First-principles data

According to r2SCAN, the $\mathrm{Ti_{C}}$ defect in C (#227) (most stable configuration of each charge state) has a transition level above valence band (0/-1) of 3.68 eV, a pressure coefficient of the transition level's height above the valence band (0/-1) of 7 meV/GPa and a pressure coefficient of the transition level's depth below the conduction band (0/-1) of -2 meV/GPa.

At the r²SCAN+rVV10 with HSE06 band edges level, the $\mathrm{F_{Te}}$ defect in rhombohedral Bi$_2$Te$_3$ (#166) (Wyckoff 3a site, 6-fold coordinated by Bi, mean neighbour distance 3.27 Å) (remark: spin-orbit coupling matters here, and is left out; this method missed its lab check) shows a transition level above valence band (+1/-1) of 0.69 eV and a transition level below conduction band (+1/-1) of 0.16 eV.